{"compound": "O(2×2)/Ru(0001) surface with hcp-site O at 1/4 ML coverage", "system": "Cl atom (bonded to 3 Ru of the surface; one of 2 alike) of reacted SiMeCl3 (split into CH3ClSi (on O and Ru) and 2 × Cl (on Ru)), coverage 0.99 per nm²", "method": "r²SCAN+rVV10", "remark": "other products may be lower", "shortest bond length Cl-Ru (to the surface) [Å]": 2.45, "longest bond length Cl-Ru (to the surface) [Å]": 2.54, "height above the adsorbate-free surface's top heavy atom [Å]": 0.8}